Computed values

Within ωB97M-V/SMD//B3LYP-D4, the aqueous cleavage of the Si-O bond of Si(OH)-O at a corner of the cube Si8O12, whose other corners bear H (a cluster model of SiO2) by H3PO4 (plus 3 explicit H2O, etchant conc. 1 M, proceeding associatively) (remark: this method missed its lab check) is found to have a relative Gibbs energy of the pre-reactive complex (25 °C, separated reactants as zero) of 14.4 kJ mol⁻¹, a Gibbs free energy of the first transition state (Si-O bond formation) relative to the separated reactants at 25 °C of 63.7 kJ mol⁻¹, a Gibbs free energy change for forming the intermediate adduct from the separated reactants at 25 °C of 61.0 kJ mol⁻¹, a Gibbs free energy of TS2 (Si–O bond cleavage with 2 H transfers) relative to the separated reactants at 25 °C of 81.2 kJ mol⁻¹ and a Gibbs free energy change from the separated reactants to the product complex at 25 °C of 32.2 kJ mol⁻¹.

Within DLPNO-CCSD(T)/CBS//B3LYP-D4 plus ωB97M-V/SMD solvation, the breaking of the silicon–oxygen bond of Si(OH)F2-OSiH3, a cluster mimicking SiO2, by the F⁻ anion with the NH4⁺ cation in water (associative route in 1 M pre-associated etchant with 3 extra explicit solvent waters) (remark: this method missed its lab check) is found to have a relative Gibbs energy of the pre-reactive complex (25 °C, separated reactants as zero) of 15.0 kJ mol⁻¹, a Gibbs free energy of the first transition state (Si-F bond formation) relative to the separated reactants at 25 °C of 21.7 kJ mol⁻¹, a free energy of intermediate 1 (adduct) at 25 °C with respect to the separated reactants of -7.4 kJ mol⁻¹, a Gibbs energy at 25 °C of the second transition state, where the silicon–oxygen bond forms, referenced to infinitely separated reactants of 23.1 kJ mol⁻¹, a second-intermediate free energy referenced to the free reactants (adduct, 25 °C) of 20.0 kJ mol⁻¹ and a Gibbs free energy change at 25 °C from the separated reactants to the third transition state (3 H transfers) of 66.1 kJ mol⁻¹.

the aqueous-phase B–O bond-breaking reaction between HF and [BF(OH)2-OH]⁻ (dissociative mechanism, 3 additional explicit waters, etchant concentration 1 mol/L) was studied in r2SCAN-D4/SMD//B3LYP-D4 (remark: this method missed its lab check), where its relative Gibbs energy of the pre-reactive complex (25 °C, separated reactants as zero) equals -5.6 kJ mol⁻¹, its Gibbs energy of the first transition state relative to the separated reactants (B-O breaks, 25 °C) equals 17.9 kJ/mol, its G_rel of the intermediate (bond cleaved without replacement, T = 25 °C, isolated reactants as zero) equals -16.3 kJ mol⁻¹, its Gibbs energy at 25 °C of the second transition state, where the boron–fluorine bond forms, referenced to infinitely separated reactants equals 16.1 kJ mol⁻¹ and its Gibbs free energy change from the separated reactants to the product complex at 25 °C equals -23.9 kJ mol⁻¹.

Within PBE0-D3(BJ)/SMD//B3LYP-D4, the aqueous cleavage of the As-O bond of As(OH)2-OAs(OH)2 (a cluster model of the native oxide of a III-V compound of As) by H2O2 (keeping its O-O bond) (explicit solvation by 3 extra waters, 1 molar etchant, direct channel, not via an adduct) (remark: this method missed its lab check) is found to have a relative Gibbs energy of the pre-reactive complex (25 °C, separated reactants as zero) of 12.1 kJ mol⁻¹, a Gibbs energy of the transition state relative to the separated reactants (As-O forms, As-O breaks and H transfer, 25 °C) of 79.5 kJ/mol and a Gibbs free energy change from the separated reactants to the product complex at 25 °C of 21.5 kJ mol⁻¹.

the reaction SiF3-OSi(OH)3 + HF + H3PO4 (aq, Si-O cleavage, SiO2 cluster model) (associative route in 1 M pre-associated etchant with 3 extra explicit solvent waters) was studied in PBE0-D3(BJ)/SMD//B3LYP-D4 (remark: this method missed its lab check), where its relative Gibbs energy of the pre-reactive complex (25 °C, separated reactants as zero) equals 19.3 kJ mol⁻¹, its ΔG at 25 °C from the separated reactants to the first transition state (Si–F bond formation with hydrogen transfer) equals 28.0 kJ mol⁻¹, its free energy of intermediate 1 (adduct) at 25 °C with respect to the separated reactants equals 2.1 kJ mol⁻¹, its Gibbs energy at 25 °C of the second transition state, where the silicon–oxygen bond forms, referenced to infinitely separated reactants equals 32.9 kJ mol⁻¹, its second-intermediate free energy referenced to the free reactants (adduct, 25 °C) equals 20.0 kJ mol⁻¹ and its ΔG(INT3, adduct) vs. separated reactants at 25 °C equals 19.9 kJ mol⁻¹.

Within r2SCAN-D4/SMD//B3LYP-D4, Si–N bond cleavage by aqueous HF2⁻ in the silicon nitride cluster model Si(NH2)(OH)2-NH2 (plus 3 explicit H2O, etchant conc. 1 M, proceeding associatively) (remark: this method missed its lab check) is found to have a relative Gibbs energy of the pre-reactive complex (25 °C, separated reactants as zero) of -11.0 kJ mol⁻¹, a Gibbs free energy of the first transition state (Si-F bond formation) relative to the separated reactants at 25 °C of 29.2 kJ mol⁻¹, a free energy of intermediate 1 (adduct) at 25 °C with respect to the separated reactants of -36.8 kJ mol⁻¹, a second-intermediate free energy referenced to the free reactants (adduct, 25 °C) of -43.2 kJ mol⁻¹, a ΔG_TS2 relative to the free reactants (Si-N breaking, T = 25 °C) of -26.9 kJ mol⁻¹ and a Gibbs free energy change from the separated reactants to the product complex at 25 °C of -69.7 kJ mol⁻¹.

Within r2SCAN-D4/SMD//B3LYP-D4, the aqueous oxidation of the Ge-H bond of GeH(GeH3)2-H (a cluster model of germanium) by peracetic acid with HF (extra explicit H2O: 3, etchant: 1 M and preassociated, oxidation: single-step) (remark: this method missed its lab check) is found to have a relative Gibbs energy of the pre-reactive complex (25 °C, separated reactants as zero) of 24.0 kJ mol⁻¹, a ΔG‡ relative to separated reactants (Ge-O and H-O forming, Ge-H and O-O breaking, 25 °C) of 62.9 kJ mol⁻¹ and a Gibbs free energy change from the separated reactants to the product complex at 25 °C of -336.1 kJ mol⁻¹.

the aqueous cleavage of the Si-Si bond of Si(SiH3)(OH)2-SiH3 (a cluster model of silicon) by F⁻ with NH4⁺ (3 further explicit waters, etchant at 1 mol/L, its parts already together, associative path) was studied in ωB97M-V/SMD//B3LYP-D4 (remark: this method missed its lab check), where its relative Gibbs energy of the pre-reactive complex (25 °C, separated reactants as zero) equals 13.9 kJ mol⁻¹, its Gibbs free energy of the first transition state (Si-F bond formation) relative to the separated reactants at 25 °C equals 36.0 kJ mol⁻¹, its free energy of intermediate 1 (adduct) at 25 °C with respect to the separated reactants equals 25.7 kJ mol⁻¹, its G(TS2) − G(separated reactants) for the Si–Si bond-breaking step at 25 °C equals 40.4 kJ mol⁻¹, its free energy of intermediate 2, with the bond cleaved and a new group on the centre, relative to the isolated reactants at 25 °C equals 26.9 kJ mol⁻¹ and its G(TS3, H transfer) − G(isolated reactants) at 25 °C equals 31.2 kJ mol⁻¹.

Within ωB97M-V/SMD//B3LYP-D4, Ge–H bond scission by HF(aq) in the Ge(SiH3)(OH)2–H cluster model of SiGe (explicit solvation by 3 extra waters, 1 molar etchant, direct channel, not via an adduct) (remark: this method missed its lab check) is found to have a relative Gibbs energy of the pre-reactive complex (25 °C, separated reactants as zero) of 17.7 kJ mol⁻¹, a relative Gibbs free energy of the TS for Ge–F formation, Ge–H cleavage and H transfer at 25 °C (separated reactants = 0) of 115.5 kJ mol⁻¹ and a Gibbs free energy change from the separated reactants to the product complex at 25 °C of -16.7 kJ mol⁻¹.

the aqueous cleavage of the Si-F bond of SiH2(SiH3)-F (a cluster model of silicon after a halogen's etch) by water (helped by HF) (3 further explicit waters, etchant at 1 mol/L, associative path) was studied in LC-ωPBE-D3(BJ)/SMD//B3LYP-D4 (remark: this method missed its lab check), where its relative Gibbs energy of the pre-reactive complex (25 °C, separated reactants as zero) equals 27.9 kJ mol⁻¹, its Gibbs free energy change for forming the intermediate adduct from the separated reactants at 25 °C equals 30.9 kJ mol⁻¹, its Gibbs free energy of TS2 (Si–F bond cleavage with 2 H transfers) relative to the separated reactants at 25 °C equals 56.8 kJ mol⁻¹ and its Gibbs free energy change from the separated reactants to the product complex at 25 °C equals 38.5 kJ mol⁻¹.

Si-Si bond breaking by a pair of HF molecules in water for silicon modeled as a SiH2(SiH3)-SiH3 cluster (explicit solvation by 3 extra waters, 1 molar etchant in preassociated form, direct channel, not via an adduct) was studied in LC-ωPBE-D3(BJ)/SMD//B3LYP-D4 (remark: this method missed its lab check), where its relative Gibbs energy of the pre-reactive complex (25 °C, separated reactants as zero) equals 28.8 kJ mol⁻¹, its activation free energy with respect to the isolated reactants at 25 °C (Si–Si scission with Si–F formation and 5 H transfers) equals 135.2 kJ mol⁻¹ and its Gibbs free energy change from the separated reactants to the product complex at 25 °C equals -35.5 kJ mol⁻¹.

rupture of the silicon–carbon bond of the low-k organosilicate model compound Si(OSiH3)3-CH3 by HF in an aqueous medium (explicit solvation by 3 extra waters, 1 molar etchant, direct channel, not via an adduct) was studied in PBE0-D3(BJ)/SMD//B3LYP-D4 (remark: this method missed its lab check), where its relative Gibbs energy of the pre-reactive complex (25 °C, separated reactants as zero) equals 30.3 kJ mol⁻¹, its Gibbs energy of the transition state relative to the separated reactants (Si-F forms, Si-C breaks and 4 H transfers, 25 °C) equals 176.0 kJ/mol and its Gibbs free energy change from the separated reactants to the product complex at 25 °C equals -54.5 kJ mol⁻¹.

Within PBE0-D3(BJ)/SMD//B3LYP-D4, the aqueous cleavage of the Ge-H bond of Ge(SiH3)2F-H (a cluster model of SiGe) by F⁻ (3 further explicit waters, etchant at 1 mol/L, associative path) (remark: this method missed its lab check) is found to have a relative Gibbs energy of the pre-reactive complex (25 °C, separated reactants as zero) of 31.1 kJ mol⁻¹, a first transition-state Gibbs energy referenced to infinitely separated reactants (germanium–oxygen bond formation and 2 hydrogen transfers, 25 °C) of 60.7 kJ mol⁻¹, a Gibbs free energy change for forming the intermediate adduct from the separated reactants at 25 °C of 38.7 kJ mol⁻¹, a Gibbs energy of the second transition state relative to the separated reactants (Ge-F forms, Ge-H breaks and 2 H transfers, 25 °C) of 143.9 kJ/mol and a Gibbs free energy change from the separated reactants to the product complex at 25 °C of 16.2 kJ mol⁻¹.

hydrolytic Ge–Si cleavage facilitated by aqueous ethylenediamine in a GeH2(SiH3)-SiH3 cluster representing SiGe (explicit solvation by 3 extra waters, 1 molar etchant, direct channel, not via an adduct) was studied in r2SCAN-D4/SMD//B3LYP-D4 (remark: this method missed its lab check), where its relative Gibbs energy of the pre-reactive complex (25 °C, separated reactants as zero) equals 23.6 kJ mol⁻¹, its Gibbs free energy of the intermediate (bond cleaved, new group on the central atom) relative to the separated reactants at 25 °C equals 131.7 kJ mol⁻¹, its Gibbs free energy change from the isolated reactants to the second transition state (hydrogen transfer) at 25 °C equals 125.5 kJ mol⁻¹ and its Gibbs free energy change from the separated reactants to the product complex at 25 °C equals 36.4 kJ mol⁻¹.

the aqueous cleavage of the Si-O bond of Si(OH)3-OSiH3 (a cluster model of SiO2) by HCl (3 further explicit waters, etchant at 1 mol/L, its parts already together, associative path) was studied in DLPNO-CCSD(T)/CBS//B3LYP-D4 plus ωB97M-V/SMD solvation (remark: this method missed its lab check), where its relative Gibbs energy of the pre-reactive complex (25 °C, separated reactants as zero) equals 13.9 kJ mol⁻¹, its first transition-state Gibbs energy referenced to infinitely separated reactants (silicon–chlorine bond formation and 2 hydrogen transfers, 25 °C) equals 85.8 kJ mol⁻¹, its ΔG_TS2 relative to the free reactants (Si-O breaking, T = 25 °C) equals 86.9 kJ mol⁻¹ and its Gibbs free energy change from the separated reactants to the product complex at 25 °C equals 49.6 kJ mol⁻¹.

Within LC-ωPBE-D3(BJ)/SMD//B3LYP-D4, the aqueous cleavage of the Si-N bond of Si(OH)2-NH in the ring Si(OH)2NH(SiH2NH) (a cluster model of silicon nitride) by OH⁻ (3 further explicit waters, etchant at 1 mol/L, associative path) (remark: this method missed its lab check) is found to have a relative Gibbs energy of the pre-reactive complex (25 °C, separated reactants as zero) of 3.6 kJ mol⁻¹, a Gibbs free energy of the first transition state (Si-O bond formation) relative to the separated reactants at 25 °C of 47.3 kJ mol⁻¹, a Gibbs free energy change for forming the intermediate adduct from the separated reactants at 25 °C of 1.7 kJ mol⁻¹ and a Gibbs free energy change from the separated reactants to the product complex at 25 °C of -100.9 kJ mol⁻¹.

Within ωB97M-V/SMD//B3LYP-D4, the NH3-assisted Ti-O hydrolysis step in aqueous etching of TiO2 (modeled by the Ti(OH)3-OTi(OH)3 cluster) (with 3 extra water molecules treated explicitly, 1 mol L⁻¹ etchant, via hydrolysis) (remark: this method missed its lab check; includes the metal's uptake of water; the metal may hold too few waters; forms with a further bridge, which can be much lower, were left out) is found to have a relative Gibbs energy of the pre-reactive complex (25 °C, separated reactants as zero) of -5.9 kJ mol⁻¹, a free energy barrier to Ti–O bond breaking measured from the isolated reactants at 25 °C of 34.0 kJ mol⁻¹ and a Gibbs free energy change from the separated reactants to the product complex at 25 °C of 16.8 kJ mol⁻¹.

the cleavage of the Si–N bond in the silicon nitride model cluster Si(NH2)3-N(SiH3)2 by aqueous HF2⁻ in the presence of NH4⁺ (associative route in 1 M pre-associated etchant with 3 extra explicit solvent waters) was studied in ωB97M-V/C-PCM//B3LYP-D4 (remark: this method missed its lab check), where its relative Gibbs energy of the pre-reactive complex (25 °C, separated reactants as zero) equals 22.5 kJ mol⁻¹, its Gibbs free energy of the first transition state (Si-F bond formation) relative to the separated reactants at 25 °C equals 47.0 kJ mol⁻¹, its free energy of intermediate 1 (adduct) at 25 °C with respect to the separated reactants equals -9.2 kJ mol⁻¹, its ΔG(TS2, 2 H transfers) vs. separated reactants at 25 °C equals 24.7 kJ mol⁻¹, its second-intermediate free energy referenced to the free reactants (adduct, 25 °C) equals -1.8 kJ mol⁻¹ and its Gibbs free energy of TS3 (Si-F bond formation) relative to the separated reactants at 25 °C equals 4.3 kJ mol⁻¹.

aqueous-phase Zn–O bond scission by HCl in the Zn(OH)(H2O)2–OSn(OH)3 cluster model of In-, Ga-, Zn- or Sn-based oxides (IGZO, ITO, etc.) (3 extra explicit H2O, [preassociated etchant] = 1 M, via initial coordination of the entering group to the metal) was studied in ωB97M-V/SMD//B3LYP-D4 (remark: this method missed its lab check; includes the metal's uptake of water; the metal may hold too few waters; forms with a further bridge, which can be much lower, were left out), where its relative Gibbs energy of the pre-reactive complex (25 °C, separated reactants as zero) equals -125.4 kJ mol⁻¹, its Gibbs free energy of the first transition state (Zn-Cl bond formation) relative to the separated reactants at 25 °C equals -114.3 kJ mol⁻¹, its free energy at 25 °C of the intermediate with the bond unbroken and a new non-aqua ligand on the metal centre, relative to the isolated reactants equals -147.2 kJ mol⁻¹, its ΔG_TS2 relative to the free reactants (Zn-O breaking, T = 25 °C) equals -126.0 kJ mol⁻¹ and its Gibbs free energy change from the separated reactants to the product complex at 25 °C equals -141.5 kJ mol⁻¹.

Within ωB97M-V/SMD//B3LYP-D4, the aqueous cleavage of the Si-N bond of SiF3-N(SiH3)2 (a cluster model of silicon nitride) by HO2⁻ (keeping its O-O bond) (3 further explicit waters, etchant at 1 mol/L, associative path) (remark: this method missed its lab check) is found to have a relative Gibbs energy of the pre-reactive complex (25 °C, separated reactants as zero) of 20.8 kJ mol⁻¹, a free energy of intermediate 1 (adduct) at 25 °C with respect to the separated reactants of -60.7 kJ mol⁻¹, a Gibbs energy at 25 °C of the second transition state, where the silicon–oxygen bond forms, referenced to infinitely separated reactants of -30.9 kJ mol⁻¹, a second-intermediate free energy referenced to the free reactants (adduct, 25 °C) of -35.6 kJ mol⁻¹, a Gibbs free energy change at 25 °C from the separated reactants to the third transition state (4 H transfers) of 3.3 kJ mol⁻¹ and a ΔG(INT3, adduct) vs. separated reactants at 25 °C of -53.3 kJ mol⁻¹.

Within PBE0-D3(BJ)/SMD//B3LYP-D4, the HF/H3O⁺ pathway for Si–N cleavage of the SiO_xN_y model cluster Si(OSiH3)3-NHSiH3 in water (associative route in 1 M pre-associated etchant with 3 extra explicit solvent waters) (remark: this method missed its lab check) is found to have a relative Gibbs energy of the pre-reactive complex (25 °C, separated reactants as zero) of 21.4 kJ mol⁻¹, a first transition-state Gibbs energy referenced to infinitely separated reactants (silicon–fluorine bond formation and 2 hydrogen transfers, 25 °C) of 42.7 kJ mol⁻¹, a Gibbs free energy change for forming the intermediate adduct from the separated reactants at 25 °C of 0.0 kJ mol⁻¹, a ΔG_TS2 relative to the free reactants (Si-N breaking, T = 25 °C) of 12.9 kJ mol⁻¹ and a Gibbs free energy change from the separated reactants to the product complex at 25 °C of -38.7 kJ mol⁻¹.

the aqueous In–P oxidation reaction between H2O2 and the In(OH)2(H2O)–PH2 molecular cluster model of InP (3 extra explicit H2O, [etchant] = 1 M, multistep oxidation pathway) was studied in r2SCAN-D4/SMD//B3LYP-D4 (remark: this method missed its lab check; includes the metal's uptake of water; the metal may hold too few waters), where its relative Gibbs energy of the pre-reactive complex (25 °C, separated reactants as zero) equals -30.5 kJ mol⁻¹, its Gibbs energy of the first transition state relative to the separated reactants (P-O forms, O-O breaks and 2 H transfers, 25 °C) equals 48.5 kJ/mol, its Gibbs energy of the first intermediate relative to the separated reactants (with the bond whole and no new group other than water on the metal after the oxidant has split, 25 °C) equals -307.6 kJ/mol, its Gibbs energy of the second intermediate relative to the separated reactants (with the bond whole and no new group other than water on the metal after the oxidant has split, 25 °C) equals -337.2 kJ/mol, its Gibbs free energy of TS3 (In-O bond formation) relative to the separated reactants at 25 °C equals -318.8 kJ mol⁻¹ and its Gibbs energy of the third intermediate relative to the separated reactants (with the bond whole and a new group other than water on the metal after the oxidant has split, 25 °C) equals -337.8 kJ/mol.

Within LC-ωPBE-D3(BJ)/SMD//B3LYP-D4, the Ge–Cl bond-breaking reaction between the F⁻ anion and Ge(OH)3-Cl with water as solvent (plus 3 explicit H2O, etchant conc. 1 M, proceeding associatively) (remark: this method missed its lab check) is found to have a relative Gibbs energy of the pre-reactive complex (25 °C, separated reactants as zero) of 13.8 kJ mol⁻¹, a Gibbs free energy of the first transition state (Ge-F bond formation) relative to the separated reactants at 25 °C of 30.6 kJ mol⁻¹, a Gibbs free energy change for forming the intermediate adduct from the separated reactants at 25 °C of -3.7 kJ mol⁻¹, a ΔG_TS2 relative to the free reactants (Ge-Cl breaking, T = 25 °C) of 5.0 kJ mol⁻¹ and a Gibbs free energy change from the separated reactants to the product complex at 25 °C of -9.2 kJ mol⁻¹.

neutral hydrolysis of the Si–C bond of the SiC or SiCO model cluster Si(OH)3-CH2SiH3 in water (no further explicit waters, etchant at 1 mol/L, direct path with no adduct) was studied in ωB97M-V/C-PCM//B3LYP-D4 (remark: this method missed its lab check), where its relative Gibbs energy of the pre-reactive complex (25 °C, separated reactants as zero) equals 9.6 kJ mol⁻¹, its Gibbs energy of the transition state relative to the separated reactants (Si-O forms, Si-C breaks and H transfer, 25 °C) equals 205.7 kJ/mol and its Gibbs free energy change from the separated reactants to the product complex at 25 °C equals -67.1 kJ mol⁻¹.

Within PBE0-D3(BJ)/SMD//B3LYP-D4, the aqueous cleavage of the Si-H bond of SiH(GeH3)2-H (a cluster model of SiGe) by OH⁻ (3 further explicit waters, etchant at 1 mol/L, associative path) (remark: this method missed its lab check) is found to have a relative Gibbs energy of the pre-reactive complex (25 °C, separated reactants as zero) of 31.3 kJ mol⁻¹, a Gibbs free energy of the first transition state (Si-O bond formation) relative to the separated reactants at 25 °C of 57.8 kJ mol⁻¹, a free energy of intermediate 1 (adduct) at 25 °C with respect to the separated reactants of 28.8 kJ mol⁻¹, a ΔG_TS2 relative to the free reactants (Si-H breaking, T = 25 °C) of 70.4 kJ mol⁻¹, a free energy of intermediate 2, with the bond cleaved and a new group on the centre, relative to the isolated reactants at 25 °C of 56.2 kJ mol⁻¹ and a Gibbs free energy change from the separated reactants to the product complex at 25 °C of -49.6 kJ mol⁻¹.

Within LC-ωPBE-D3(BJ)/SMD//B3LYP-D4, aqueous-phase scission of the indium–antimony bond in InCl2(H2O)-SbH2 (a molecular model for InSb) by HBr (3 extra explicit H2O, [preassociated etchant] = 1 M, via initial coordination of the entering group to the metal) (remark: this method missed its lab check; includes the metal's uptake of water; the metal may hold too few waters) is found to have a relative Gibbs energy of the pre-reactive complex (25 °C, separated reactants as zero) of 18.2 kJ mol⁻¹, a Gibbs free energy of the first transition state (In-Br bond formation) relative to the separated reactants at 25 °C of 28.7 kJ mol⁻¹, a free-energy difference at 25 °C (first intermediate, with the bond intact and a non-water entering group attached to the metal, minus separated reactants) of -15.3 kJ mol⁻¹, a Gibbs free energy change from the isolated reactants to the second transition state (hydrogen transfer) at 25 °C of 50.6 kJ mol⁻¹, a Gibbs energy of the 2nd intermediate with respect to the infinitely separated reactants at 25 °C (bond retained, new group other than water coordinated to the metal) of 3.1 kJ mol⁻¹ and a relative Gibbs energy of TS3 (In-Sb scission, 25 °C, separated reactants = 0) of 13.1 kJ mol⁻¹.

the combined attack of HF(aq) and H3O⁺(aq) that cleaves the Si–N bond in silicon nitride modeled as the cluster SiF3-N(SiH3)2 (associative route in 1 M pre-associated etchant with 3 extra explicit solvent waters) was studied in DLPNO-CCSD(T)/CBS//B3LYP-D4 plus ωB97M-V/SMD solvation (remark: this method missed its lab check), where its relative Gibbs energy of the pre-reactive complex (25 °C, separated reactants as zero) equals 34.8 kJ mol⁻¹, its ΔG at 25 °C from the separated reactants to the first transition state (Si–F bond formation with hydrogen transfer) equals 53.8 kJ mol⁻¹, its free energy of intermediate 1 (adduct) at 25 °C with respect to the separated reactants equals 35.4 kJ mol⁻¹, its Gibbs free energy change from the isolated reactants to the second transition state (hydrogen transfer) at 25 °C equals 44.5 kJ mol⁻¹, its second-intermediate free energy referenced to the free reactants (adduct, 25 °C) equals 0.5 kJ mol⁻¹ and its relative Gibbs energy of TS3 (Si-N scission, 25 °C, separated reactants = 0) equals 7.8 kJ mol⁻¹.

the aqueous cleavage of the Ge-Si bond of GeH(GeH3)2-SiH3 (a cluster model of SiGe) by OH⁻ (3 further explicit waters, etchant at 1 mol/L, direct path with no adduct) was studied in PBE0-D3(BJ)/SMD//B3LYP-D4 (remark: this method missed its lab check), where its relative Gibbs energy of the pre-reactive complex (25 °C, separated reactants as zero) equals 31.6 kJ mol⁻¹, its Gibbs free energy of the intermediate (bond cleaved, new group on the central atom) relative to the separated reactants at 25 °C equals 114.9 kJ mol⁻¹, its Gibbs free energy change from the isolated reactants to the second transition state (hydrogen transfer) at 25 °C equals 122.5 kJ mol⁻¹ and its Gibbs free energy change from the separated reactants to the product complex at 25 °C equals 41.8 kJ mol⁻¹.

rupture of the silicon–carbon bond of the low-k organosilicate model compound SiF3-CH3 by HF in an aqueous medium (1 further explicit water, etchant at 1 mol/L, associative path) was studied in ωB97M-V/SMD//B3LYP-D4 (remark: this method missed its lab check), where its relative Gibbs energy of the pre-reactive complex (25 °C, separated reactants as zero) equals 27.0 kJ mol⁻¹, its Gibbs free energy change for forming the intermediate adduct from the separated reactants at 25 °C equals 49.4 kJ mol⁻¹, its Gibbs energy of the second transition state relative to the separated reactants (Si-O forms, Si-C breaks and H transfer, 25 °C) equals 145.9 kJ/mol and its Gibbs free energy change from the separated reactants to the product complex at 25 °C equals -57.4 kJ mol⁻¹.

the aqueous cleavage of the Si-Ge bond of SiH(GeH3)F-GeH3 (a cluster model of SiGe) by water (3 further explicit waters, in pure water, associative path) was studied in ωB97M-V/SMD//B3LYP-D4 (remark: this method missed its lab check), where its relative Gibbs energy of the pre-reactive complex (25 °C, separated reactants as zero) equals 20.9 kJ mol⁻¹, its free energy of intermediate 1 (adduct) at 25 °C with respect to the separated reactants equals 69.5 kJ mol⁻¹, its ΔG_TS2 relative to the free reactants (Si-Ge breaking, T = 25 °C) equals 72.0 kJ mol⁻¹, its free energy of intermediate 2, with the bond cleaved and a new group on the centre, relative to the isolated reactants at 25 °C equals 67.4 kJ mol⁻¹ and its Gibbs free energy change from the separated reactants to the product complex at 25 °C equals -73.0 kJ mol⁻¹.

Within ωB97M-V/C-PCM//B3LYP-D4, the aqueous cleavage of the Si-O bond of Si(C2H5)(OH)2-OSiH3 (a cluster model of a low-k film or a silane's monolayer) by HF (3 further explicit waters, etchant at 1 mol/L, associative path) (remark: this method missed its lab check) is found to have a relative Gibbs energy of the pre-reactive complex (25 °C, separated reactants as zero) of 23.1 kJ mol⁻¹, a free energy of intermediate 1 (adduct) at 25 °C with respect to the separated reactants of 75.8 kJ mol⁻¹, a second-intermediate free energy referenced to the free reactants (adduct, 25 °C) of 45.5 kJ mol⁻¹ and a Gibbs free energy change from the separated reactants to the product complex at 25 °C of 11.4 kJ mol⁻¹.

the aqueous cleavage of the Si-Cl bond of Si(SiH3)3-Cl (a cluster model of silicon after a halogen's etch) by F⁻ (4 further explicit waters, etchant at 1 mol/L, associative path) was studied in ωB97M-V/C-PCM//B3LYP-D4 (remark: this method missed its lab check), where its relative Gibbs energy of the pre-reactive complex (25 °C, separated reactants as zero) equals 27.8 kJ mol⁻¹, its Gibbs free energy change for forming the intermediate adduct from the separated reactants at 25 °C equals -36.6 kJ mol⁻¹ and its Gibbs free energy change from the separated reactants to the product complex at 25 °C equals -41.7 kJ mol⁻¹.